Relaxed structures from a DFT study of In on Hf's site next to a vacancy of O in HfO2 (P21/c)

They can include metastable forms and reference structures, such as a clean host or a free molecule. Learned potentials proposed many of the starting structures, and made any amorphous part.

A periodic cell (Hf47InO95, charge +2, net moment 1 μB), relaxed in HSEsol:
143
Lattice="-4.2175 10.3054 -5.1754 4.2175 10.3054 5.1754 11.0328 -5.1527 -5.1754" pbc="T T T"
Hf 7.673 7.626 -8.964
O 6.576 3.882 -7.658
O 6.492 6.451 -7.737
O 6.637 9.08 -7.677
O 3.398 6.844 -6.97
O 8.408 1.776 -6.915
Hf 5.015 2.759 -6.694
Hf -0.01 7.958 -6.684
Hf 5.072 7.951 -6.679
Hf 2.181 5.363 -6.259
Hf 2.183 10.518 -6.255
Hf 7.186 10.555 -6.251
Hf 7.26 0.221 -6.237
Hf 7.16 5.204 -6.154
O 9.011 4.431 -6.087
O 8.98 -0.829 -5.995
O 3.904 4.288 -5.968
O -1.186 9.473 -5.971
O 3.914 9.455 -6.003
O 8.792 9.153 -5.819
O 10.774 -3.812 -5.271
O 5.701 1.34 -5.268
O 10.793 1.329 -5.281
O 0.628 6.488 -5.283
O 5.673 6.463 -5.255
O 10.833 6.475 -5.263
O 0.63 11.635 -5.279
O 5.695 11.645 -5.293
O 10.778 11.625 -5.277
O 6.182 3.824 -5.058
O 1.113 8.987 -5.077
O 6.175 8.979 -5.078
O 8.068 6.142 -4.541
O 2.895 6.003 -4.364
O 2.918 11.148 -4.373
O 8.023 11.172 -4.42
O 7.979 0.841 -4.34
O -2.164 11.219 -4.292
Hf 9.694 -0.188 -4.107
Hf 4.579 4.945 -4.068
Hf 9.738 4.976 -4.124
Hf -0.443 10.102 -4.095
Hf 4.615 10.086 -4.088
Hf 9.766 10.135 -4.055
Hf 9.728 15.226 -4.106
Hf 11.919 2.356 -3.669
Hf 1.741 7.526 -3.668
Hf 6.812 7.519 -3.68
Hf 11.929 7.523 -3.667
Hf 1.778 12.677 -3.679
Hf 6.826 12.664 -3.679
Hf 11.939 12.673 -3.657
Hf 6.821 2.353 -3.635
O 8.535 8.627 -3.46
O 8.605 -1.767 -3.412
O 3.444 3.436 -3.364
O 8.525 3.488 -3.433
O -1.607 8.581 -3.405
O 3.469 8.575 -3.394
O 3.5 13.724 -3.413
O 8.54 13.733 -3.402
O -1.704 13.762 -3.192
O 5.268 1.239 -2.683
O 10.339 1.272 -2.692
O 0.182 6.42 -2.688
O 5.277 6.399 -2.682
O 10.355 6.406 -2.701
O 0.227 11.527 -2.704
O 5.274 11.543 -2.697
O 10.365 11.555 -2.674
O 5.292 16.712 -2.69
O 5.781 -1.255 -2.487
O 0.675 3.916 -2.493
O 5.746 3.903 -2.483
O 10.85 3.909 -2.491
O 0.688 9.05 -2.485
O 5.762 9.042 -2.485
O 10.826 9.061 -2.473
O 5.776 14.206 -2.489
O 0.765 14.261 -2.535
O 12.691 1.62 -1.803
O 2.47 1.714 -1.768
O 7.567 1.74 -1.781
O 7.597 6.847 -1.847
O 2.501 6.852 -1.792
O 12.642 6.881 -1.782
O 2.487 12.041 -1.776
O 7.561 11.997 -1.81
O 2.489 17.204 -1.772
Hf -0.901 2.8 -1.542
Hf 4.193 2.779 -1.498
Hf 9.273 2.827 -1.528
Hf 4.204 7.932 -1.505
Hf 9.296 7.928 -1.511
Hf -0.877 7.951 -1.521
In -0.676 13.075 -1.495
Hf 4.212 13.094 -1.511
Hf 1.317 0.213 -1.064
Hf 1.324 5.381 -1.087
Hf 6.4 5.367 -1.076
Hf 11.495 5.362 -1.076
Hf 1.35 10.511 -1.082
Hf 6.391 10.502 -1.074
Hf 1.349 15.687 -1.078
O 8.12 4.317 -0.812
O 13.207 4.276 -0.779
O 3.042 9.436 -0.799
O 8.121 9.433 -0.824
O 3.06 14.622 -0.816
O 2.981 4.223 -0.72
O 4.829 6.46 -0.091
O 9.951 6.487 -0.107
O 4.838 11.623 -0.102
O 0.218 3.845 0.063
O 5.322 3.828 0.092
O 10.41 3.83 0.093
O 0.214 8.976 0.099
O 5.331 8.966 0.108
O 10.416 8.979 0.105
O 5.338 14.125 0.099
O 0.267 14.201 0.142
O 0.253 19.285 0.118
O 2.05 6.002 0.802
O 7.148 6.027 0.793
O 12.255 6.008 0.814
O 2.053 11.148 0.818
O 7.141 11.165 0.795
O 2.055 16.317 0.824
Hf 3.776 4.943 1.094
Hf 8.857 4.944 1.078
Hf 3.768 10.088 1.087
Hf 8.85 10.088 1.073
Hf 3.784 15.253 1.07
Hf 5.976 7.519 1.517
Hf 11.065 7.516 1.51
Hf 5.959 12.659 1.514
O 2.589 8.582 1.8
O 7.689 8.593 1.788
O 2.608 13.737 1.766
O 4.411 6.416 2.49
O 4.401 11.555 2.493
O 4.89 9.065 2.705
Hf 3.342 7.93 3.661

A periodic cell (Hf47InO95, charge +1), relaxed in HSEsol:
143
Lattice="-4.2175 10.3054 -5.1754 4.2175 10.3054 5.1754 11.0328 -5.1527 -5.1754" pbc="T T T"
Hf 7.672 7.617 -8.985
O 6.575 3.875 -7.659
O 6.484 6.438 -7.741
O 6.664 9.054 -7.685
O 3.401 6.851 -6.963
O 8.401 1.772 -6.918
Hf 5.018 2.746 -6.703
Hf -0.016 7.952 -6.682
Hf 5.086 7.954 -6.675
Hf 7.25 0.214 -6.251
Hf 2.187 5.363 -6.259
Hf 7.294 10.512 -6.251
Hf 7.153 5.203 -6.157
Hf 2.183 10.518 -6.247
O 9.004 4.432 -6.091
O 8.981 -0.824 -6.002
O 3.913 4.294 -5.975
O -1.18 9.481 -5.982
O 3.914 9.451 -6.002
O 8.936 9.372 -5.932
O 10.769 -3.807 -5.279
O 5.696 1.335 -5.266
O 10.789 1.338 -5.29
O 0.635 6.489 -5.283
O 5.672 6.458 -5.255
O 10.812 6.498 -5.272
O 0.623 11.633 -5.275
O 5.709 11.635 -5.292
O 10.791 11.644 -5.277
O 6.185 3.817 -5.06
O 1.109 8.987 -5.073
O 6.189 8.969 -5.078
O 8.067 6.149 -4.545
O 2.892 5.995 -4.352
O 2.918 11.149 -4.37
O 8.006 11.165 -4.381
O 7.98 0.839 -4.346
O -2.197 11.166 -4.29
Hf 9.7 -0.185 -4.109
Hf 4.584 4.946 -4.068
Hf 9.736 4.983 -4.123
Hf -0.456 10.103 -4.09
Hf 4.633 10.094 -4.102
Hf 9.714 10.069 -4.098
Hf 9.728 15.228 -4.103
Hf 11.914 2.367 -3.668
Hf 1.745 7.535 -3.666
Hf 6.83 7.527 -3.659
Hf 11.921 7.53 -3.667
Hf 1.76 12.675 -3.668
Hf 6.818 12.659 -3.685
Hf 11.918 12.655 -3.664
Hf 6.828 2.349 -3.635
O 8.61 -1.761 -3.408
O 3.457 3.418 -3.38
O 8.529 3.483 -3.437
O -1.61 8.566 -3.413
O 3.478 8.575 -3.404
O -1.653 13.676 -3.35
O 3.492 13.722 -3.411
O 8.54 13.73 -3.409
O 8.527 8.608 -3.349
O 5.269 1.242 -2.675
O 10.35 1.257 -2.704
O 0.184 6.423 -2.692
O 5.274 6.4 -2.679
O 10.355 6.401 -2.695
O 0.209 11.535 -2.696
O 5.268 11.547 -2.695
O 10.353 11.537 -2.685
O 5.294 16.712 -2.687
O 5.778 -1.254 -2.48
O 0.68 3.923 -2.498
O 5.749 3.902 -2.486
O 10.846 3.913 -2.493
O 10.836 9.044 -2.466
O 0.681 9.056 -2.486
O 5.762 9.051 -2.481
O 5.773 14.211 -2.491
O 0.755 14.265 -2.534
O 7.573 1.731 -1.784
O 12.65 1.724 -1.784
O 7.591 6.824 -1.823
O 2.486 6.884 -1.778
O 12.642 6.886 -1.776
O 2.482 12.047 -1.773
O 7.547 12.008 -1.794
O 2.48 17.205 -1.768
O 2.455 1.738 -1.746
Hf -0.903 2.804 -1.547
Hf 4.192 2.783 -1.498
Hf 9.294 2.802 -1.523
Hf 4.202 7.942 -1.506
Hf 9.281 7.941 -1.503
Hf -0.888 7.953 -1.527
In -0.744 13.136 -1.497
Hf 4.207 13.1 -1.514
Hf 1.313 0.207 -1.066
Hf 1.322 5.39 -1.093
Hf 6.398 5.357 -1.07
Hf 11.492 5.367 -1.076
Hf 1.328 10.529 -1.083
Hf 6.388 10.506 -1.066
Hf 1.33 15.682 -1.071
O 3.015 4.285 -0.78
O 8.12 4.295 -0.808
O 13.218 4.304 -0.787
O 8.106 9.434 -0.785
O 3.04 9.457 -0.812
O 3.065 14.633 -0.822
O 4.831 6.466 -0.091
O 9.953 6.479 -0.095
O 4.837 11.63 -0.101
O 0.221 3.85 0.049
O 5.319 3.82 0.092
O 10.416 3.828 0.092
O 0.207 8.988 0.096
O 5.324 8.969 0.109
O 10.414 8.981 0.114
O 5.343 14.126 0.096
O 0.25 19.29 0.117
O 0.312 14.197 0.162
O 2.03 5.984 0.821
O 7.143 6.017 0.803
O 12.256 6.011 0.822
O 2.039 11.146 0.818
O 7.129 11.159 0.817
O 2.063 16.318 0.826
Hf 3.766 4.936 1.087
Hf 8.856 4.94 1.075
Hf 3.76 10.093 1.08
Hf 8.845 10.086 1.086
Hf 3.783 15.256 1.065
Hf 5.968 7.515 1.519
Hf 11.067 7.516 1.515
Hf 5.956 12.665 1.516
O 2.599 8.579 1.778
O 7.688 8.583 1.791
O 2.621 13.728 1.759
O 4.399 6.415 2.487
O 4.4 11.556 2.49
O 4.892 9.066 2.701
Hf 3.339 7.934 3.663

A periodic cell (Hf47InO95, charge -1), relaxed in HSEsol:
143
Lattice="-4.2175 10.3054 -5.1754 4.2175 10.3054 5.1754 11.0328 -5.1527 -5.1754" pbc="T T T"
Hf 7.684 7.56 -8.938
O 6.254 6.398 -7.837
O 6.619 3.894 -7.66
O 6.653 9.049 -7.673
O 8.415 1.746 -6.931
O 3.368 6.877 -6.947
Hf 5.061 2.773 -6.698
In 9.503 7.495 -6.656
Hf -0.047 7.928 -6.685
Hf 5.081 7.956 -6.686
Hf 7.253 0.213 -6.252
Hf 2.187 5.364 -6.253
Hf 7.235 5.319 -6.237
Hf 2.173 10.526 -6.234
Hf 7.306 10.513 -6.242
O 8.977 -0.837 -5.998
O 3.921 4.31 -5.994
O 9.006 4.366 -6.03
O -1.181 9.469 -5.997
O 3.907 9.46 -6
O 9.001 9.476 -5.979
O 10.776 -3.816 -5.295
O 5.699 1.336 -5.269
O 10.782 1.327 -5.284
O 0.636 6.484 -5.281
O 5.708 6.48 -5.283
O 0.603 11.635 -5.275
O 5.705 11.636 -5.28
O 10.785 11.65 -5.275
O 10.802 6.464 -5.221
O 6.212 3.832 -5.086
O 1.102 8.977 -5.067
O 6.19 8.976 -5.076
O 7.982 0.833 -4.352
O 2.91 5.991 -4.354
O 7.997 6.003 -4.383
O 2.902 11.15 -4.362
O 7.997 11.157 -4.358
O -2.207 11.125 -4.32
Hf 9.712 -0.198 -4.107
Hf 4.625 4.937 -4.097
Hf 9.739 4.952 -4.086
Hf -0.447 10.091 -4.085
Hf 4.619 10.106 -4.104
Hf 9.737 10.06 -4.124
Hf 9.728 15.24 -4.097
Hf 6.835 2.36 -3.655
Hf 11.921 2.358 -3.667
Hf 1.748 7.524 -3.662
Hf 6.829 7.52 -3.658
Hf 11.901 7.542 -3.684
Hf 11.927 12.648 -3.675
Hf 6.832 12.661 -3.672
Hf 1.693 12.694 -3.621
O -1.64 13.702 -3.536
O 8.58 -1.743 -3.405
O 3.482 3.405 -3.417
O 8.562 3.413 -3.422
O -1.606 8.566 -3.402
O 3.481 8.569 -3.409
O 8.554 8.561 -3.397
O 3.495 13.702 -3.419
O 8.559 13.728 -3.406
O 5.271 1.243 -2.682
O 10.355 1.247 -2.698
O 0.192 6.404 -2.69
O 5.269 6.397 -2.692
O 10.345 6.4 -2.669
O 0.211 11.495 -2.694
O 5.282 11.547 -2.692
O 10.362 11.543 -2.689
O 5.28 16.701 -2.685
O 0.786 14.279 -2.587
O 5.755 -1.256 -2.471
O 0.688 3.912 -2.495
O 5.766 3.904 -2.506
O 10.845 3.913 -2.48
O 0.684 9.035 -2.475
O 5.762 9.056 -2.481
O 5.774 14.212 -2.486
O 10.825 9.042 -2.444
O 2.46 1.748 -1.752
O 7.561 1.732 -1.776
O 12.631 1.758 -1.767
O 2.477 6.899 -1.773
O 7.555 6.878 -1.777
O 12.639 6.89 -1.775
O 2.494 12.034 -1.773
O 7.558 12.034 -1.77
O 2.459 17.17 -1.774
Hf -0.898 2.799 -1.54
Hf 4.197 2.794 -1.51
Hf 9.29 2.787 -1.514
Hf -0.88 7.944 -1.514
Hf 4.199 7.95 -1.503
Hf 9.278 7.937 -1.499
Hf 4.199 13.1 -1.521
Hf 1.315 0.208 -1.077
Hf 1.333 5.377 -1.085
Hf 6.391 5.36 -1.074
Hf 11.49 5.374 -1.071
Hf 6.397 10.515 -1.07
Hf 1.3 10.555 -1.079
Hf 1.258 15.592 -1.091
O 3.06 4.341 -0.855
O 8.131 4.312 -0.827
O 13.215 4.318 -0.803
O 3.035 9.464 -0.817
O 8.121 9.46 -0.804
O 3.056 14.621 -0.825
O 4.844 6.482 -0.099
O 9.936 6.484 -0.088
O 4.847 11.639 -0.105
O 0.221 3.839 0.065
O 5.329 3.812 0.058
O 10.415 3.824 0.102
O 0.231 8.97 0.107
O 5.325 8.977 0.108
O 10.406 8.98 0.125
O 5.342 14.13 0.096
O 0.248 19.288 0.108
O 0.34 14.222 0.221
O 2.036 5.997 0.815
O 7.133 5.996 0.807
O 12.229 6.006 0.827
O 7.122 11.144 0.828
O 2.058 11.175 0.808
O 2.072 16.326 0.815
Hf 3.772 4.901 1.104
Hf 8.845 4.926 1.077
Hf 3.756 10.096 1.07
Hf 8.844 10.084 1.092
Hf 3.763 15.253 1.061
Hf 5.953 7.494 1.524
Hf 11.052 7.516 1.523
Hf 5.96 12.672 1.511
O 2.598 8.588 1.776
O 7.684 8.563 1.774
O 2.625 13.724 1.766
O 4.365 6.421 2.487
O 4.408 11.554 2.481
O 4.893 9.063 2.694
Hf 3.34 7.939 3.667
